According to HSE06 hybrid DFT, a substitutional Br impurity at the Se site (Br_Se) in Mg4 Se3 Te1 (R3m, No. 160) (site 3a: 0 0 0.55) has a transition level above valence band (+1/0) of 2.39 eV and a transition level below conduction band (+1/0) of 0.06 eV. At the r²SCAN+rVV10 with HSE06 band edges level, Se on Ge's site in Ge8Se7S (P-1) (site 2i at 0.35 0.46 0.12) (remark: further charges may be stable) shows a transition level above valence band (0/-2) of 0.73 eV and a transition level below conduction band (0/-2) of 0.68 eV. At the r²SCAN with HSE06 band edges level, interstitial F in NaAgZnF4 (Imma) (remark: Its formation energy is below zero at every Fermi level, so either the crystal takes up this defect in bulk, or a competing phase that would limit it isn't listed) shows a transition level above valence band (0/-1) of 2.62 eV and a transition level below conduction band (0/-1) of 1.16 eV. According to r²SCAN with HSE06 band edges, an O vacancy defect (Vac_O) in Br1 O4 Y3 (Cmcm, No. 63) (Wyck. 4c, x/a = 0, y/b = 0.57, z/c = 0.25) has a transition level above valence band (+2/+1) of 2.90 eV, a transition level below conduction band (+2/+1) of 2.88 eV, a transition level above valence band (+1/0) of 4.27 eV, a transition level below conduction band (+1/0) of 1.51 eV, a transition level above valence band (0/-1) of 5.71 eV and a transition level below conduction band (0/-1) of 0.06 eV. According to HSE06 hybrid DFT, Hf on Al's site next to interstitial H in wurtzite AlN (P63mc) (remark: at or just beyond a band edge in HSE06) has a transition level above valence band (-1/-2) of 5.91 eV and a transition level below conduction band (-1/-2) of -0.31 eV. According to r²SCAN+rVV10 with HSE06 band edges, interstitial H in Ca5Al2Sb6 (Pbam) (remark: further charges may be stable) has a transition level above valence band (+1/-1) of 0.08 eV and a transition level below conduction band (+1/-1) of 0.55 eV. At the r²SCAN with HSE06 band edges level, a N vacancy defect (Vac_N) in wurtzite-derived Mg₂SbN₃ (site 8b, x/a = 0.16, y/b = 0.17, z/c = 0.39) (remark: further charges may be stable) shows a transition level above valence band (+1/0) of 2.66 eV and a transition level below conduction band (+1/0) of 0.04 eV. According to DD-RSH-CAM, an O vacancy defect (Vac_O) in Ga1 O1 (P4₁2₁2, No. 92) has a transition level above valence band (+2/0) of 2.36 eV, a transition level below conduction band (+2/0) of 3.73 eV, a transition level above valence band (0/-1) of 4.89 eV, a transition level below conduction band (0/-1) of 1.21 eV, a transition level above valence band (-1/-2) of 5.31 eV and a transition level below conduction band (-1/-2) of 0.79 eV. According to HSE06 hybrid DFT, interstitial H (Hᵢ) in Ge1 Mg1 P2 (I4̄2d, No. 122) has a transition level above valence band (+1/-1) of 1.56 eV and a transition level below conduction band (+1/-1) of 0.55 eV. At the HSE06 hybrid DFT level, a substitutional Cr impurity at the Sn site (Cr_Sn) in langasite-type La₃Ga₅SnO₁₄ (remark: By its imaginary polar vibration the perfect crystal would distort at 0 K, and these numbers are for the undistorted form) shows a transition level above valence band (+2/+1) of 0.53 eV, a transition level below conduction band (+2/+1) of 4.64 eV, a transition level above valence band (+1/0) of 1.14 eV, a transition level below conduction band (+1/0) of 4.03 eV, a transition level above valence band (0/-1) of 2.25 eV and a transition level below conduction band (0/-1) of 2.93 eV. At the r²SCAN with HSE06 band edges level, a substitutional C impurity at the As site (C_As) in As1 Cu1 Ga2 Se2 (I4̄m2, No. 119) shows a transition level above valence band (0/-1) of 0.05 eV and a transition level below conduction band (0/-1) of 0.83 eV. At the r²SCAN with HSE06 band edges level, a substitutional Al impurity at the Sn site (Al_Sn) in Ag2 Be1 S4 Sn1 (I4̄, No. 82) shows a transition level above valence band (0/-1) of 0.12 eV and a transition level below conduction band (0/-1) of 1.96 eV. At the HSE06 hybrid DFT level, interstitial H in TeSeO4 (Cc) shows a transition level above valence band (+1/-1) of 2.78 eV and a transition level below conduction band (+1/-1) of 1.41 eV. According to r²SCAN with HSE06 band edges, interstitial Cu (Cuᵢ) in Cs3 H5 Zn1 (I4/mcm, No. 140) has a transition level above valence band (+1/0) of 2.86 eV, a transition level below conduction band (+1/0) of 0.85 eV, a transition level above valence band (0/-1) of 3.20 eV and a transition level below conduction band (0/-1) of 0.50 eV. According to PBE0, a substitutional B impurity at the Si site (B_Si) in sinoite (Si₂N₂O) has a transition level above valence band (+1/0) of 0.65 eV and a transition level above valence band (0/-1) of 1.47 eV. According to HSE06 hybrid DFT, Sb on Sn's site in Ag2ZnSnS4 (I-4) has a transition level above valence band (+1/0) of 1.19 eV, a transition level below conduction band (+1/0) of 0.44 eV, a transition level above valence band (0/-1) of 1.58 eV and a transition level below conduction band (0/-1) of 0.05 eV. According to HSE06 hybrid DFT, a Ba interstitial (Baᵢ) in Ba1 Mo3 O10 (P2₁/c, No. 14) (remark: further charges may be stable) has a transition level above valence band (+2/+1) of 3.12 eV and a transition level below conduction band (+2/+1) of 0.65 eV. At the r²SCAN+rVV10 with HSE06 band edges level, interstitial H (Hᵢ) in Ag1 Ba1 La1 S1 Se2 (Cmcm, No. 63) shows a transition level above valence band (+1/-1) of 1.49 eV and a transition level below conduction band (+1/-1) of 0.82 eV. At the HSE06 hybrid DFT level, a B–Zn defect pair (B_Si–Zn_Si) in Si shows a transition level above valence band (0/-1) of 0.23 eV, a transition level below conduction band (0/-1) of 0.91 eV, a transition level above valence band (-1/-2) of 0.82 eV and a transition level below conduction band (-1/-2) of 0.33 eV. At the r²SCAN with HSE06 band edges level, an As-on-Zn antisite (As_Zn) in nowackiite (Cu₆Zn₃As₄S₁₂) (remark: further charges may be stable) shows a transition level above valence band (+1/-1) of 0.64 eV and a transition level below conduction band (+1/-1) of 0.99 eV. According to DD-RSH-CAM, a substitutional Al impurity at the Si site (Al_Si) in S1 Se1 Si1 (Cmmm, No. 65) (remark: further charges may be stable) has a transition level above valence band (0/-1) of 1.12 eV and a transition level below conduction band (0/-1) of 2.68 eV. According to r²SCAN with HSE06 band edges, La on Ba's site in BaPd(SO4)2 (C2/m) has a transition level above valence band (+1/0) of 2.08 eV and a transition level below conduction band (+1/0) of 1.24 eV. According to r2SCAN meta-GGA, a substitutional O impurity at the N site (O_N) in beta-Si₃N₄ (remark: the host may rearrange around O_N(-1)) has a transition level above valence band (+1/-1) of 3.32 eV. According to r²SCAN with HSE06 band edges, a substitutional F impurity at the S site (F_S) in Al4 C2 S1 Se1 (I4̄, No. 82) has a transition level above valence band (+1/0) of 2.24 eV and a transition level below conduction band (+1/0) of 0.04 eV.